Mg6PdIn3 in P4/mmm
functional: r2SCAN+rVV10
ρ$_{calc}$: 4.76 g/cm3
energy relative to the most stable decomposition products: 15 meV atom⁻¹
crystal binding energy relative to isolated atoms: 2.57 eV/atom
density of states at the Fermi level: 0.36 per eV per atom